Calculated properties

At the one-shot HSE06 on r2SCAN+rVV10 orbitals and geometries level, a polar o-phase (Pca21) ZrO2 (111) film with 8 layers of metal ions and vacuum on both sides (polar axis [001], positive face: F⁻ added, negative face: O → F, 1 each per 46 Å²) (remark: not checked against measurements; the k-mesh can miss a band edge) shows an electron affinity χ of the positively poled surface, referenced to the bulk conduction band minimum of 2.55 eV and a bulk-referenced electron affinity (negative polarization face) of 2.26 eV.
According to HSE06 on r2SCAN+rVV10 geometries, a freestanding HfO2 membrane with (001) faces and 6 cation layers, derived from the monoclinic P21/c polymorph (1 O adsorbed as peroxide per 26 Å² cell on each surface) (remark: not checked against measurements; the k-mesh can miss a band edge) has an EA (bulk band edge, mean of both faces) of 3.00 eV.
According to r2SCAN+rVV10, a polar o-phase (Pca21) Hf0.5Zr0.5O2 (011) film with 8 layers of metal ions and vacuum on both sides (spontaneous polarization along c, Hf and Zr on alternating atomic planes, 2:1 F-for-O exchange, 2 O replaced per 37 Å² of each surface) (remark: not checked against measurements; the k-mesh can miss a band edge) has an electron affinity χ of the positively poled surface, referenced to the bulk conduction band minimum of 4.24 eV and a bulk-referenced electron affinity (negative polarization face) of 5.90 eV.